DFT results

formula & symmetry & case & functional & result \\
\hline
AlFe & - & (110)-oriented film, thickness ~8 Å, Rh replacing the outermost Al atoms & RPBE & density of states within about 0.2 eV of the Fermi level 0.983 states/eV per atom; spin polarisation near the Fermi level -49.54 %; largest spin moment on one atom 3.069 μB \\
AlTi$_{2}$As & Imm2 & (100)-oriented surface, 3.4 Å thick film & PBE & density of states within about 0.2 eV of the Fermi level 1.131 states/eV per atom \\